TiO2:Al,Mo (α-PbO2 type, 2 Al_Ti + 1 Mo_Ti per 8 f.u.), stress-free, lowest-energy arrangement identified / DFT (LDA) (remark: the same calculation in r2SCAN+rVV10 missed its lab check; these methods wrongly put other TiO2 phases below rutile; the α-PbO2-type cell's phonons weren't tested) / total energy with respect to the rutile phase: -46.3 meV per formula unit